First-principles data

crystal & case & functional & remark & E$_a$ for desorption of the gaseous product (Arrhenius, 250 °C) [eV] & log10(k$_{des}$/s⁻¹) of the gaseous product at 250 °C \\
\hline
SiOCH, modeled as methylated amorphous SiO$_2$ with 2.8 Si-CH$_3$ and 1.4 OH per nm² & reaction O-H* + HfCp2Me2 → O-Hf(C5H5)2Me* + CH4 (HfCp2Me2 = bis(cyclopentadienyl)dimethylhafnium), in-plane cell area 1.45 nm², pressure of the gas 10 Pa & transition-state theory on HSE06-D3(BJ)//r2SCAN+rVV10 & not checked against measurements; one patch of a glass that a learned potential made; the slab may have a lower form & 0.07 & 11.8 \\